Computed values

vapor-phase exchange reaction [Sb(N(CH3)2)3] + Si2H6 → [SbH(N(CH3)2)2] + CH3N(CH3)SiH2SiH3 / transition-state theory with Eckart tunneling on ωB97M-V//ωB97X-D3(BJ) (remark: not checked against measurements) / base-10 logarithm of the limiting high-pressure rate constant k_∞ in cm³ molecule⁻¹ s⁻¹ at 100 °C -23.6 / base-10 logarithm of the limiting high-pressure rate constant k_∞ in cm³ molecule⁻¹ s⁻¹ at 200 °C -21.9 / base-10 logarithm of the limiting high-pressure rate constant k_∞ in cm³ molecule⁻¹ s⁻¹ at 300 °C -20.7 / base-10 logarithm of the limiting high-pressure rate constant k_∞ in cm³ molecule⁻¹ s⁻¹ at 400 °C -19.9
the gas-phase addition MoO2Cl2 + H2S → MoO(OH)(SH)Cl2 / transition-state theory with Eckart tunneling on CCSD(T)//ωB97X-D3(BJ) (remark: not checked against measurements; may be far slower at low pressure; its basis overbinds saddles with such heavy atoms, so the barrier is probably too low) / base-10 logarithm of the limiting high-pressure rate constant k_∞ in cm³ molecule⁻¹ s⁻¹ at 100 °C -26.7 / base-10 logarithm of the limiting high-pressure rate constant k_∞ in cm³ molecule⁻¹ s⁻¹ at 200 °C -24.1 / base-10 logarithm of the limiting high-pressure rate constant k_∞ in cm³ molecule⁻¹ s⁻¹ at 300 °C -22.3 / base-10 logarithm of the limiting high-pressure rate constant k_∞ in cm³ molecule⁻¹ s⁻¹ at 400 °C -20.9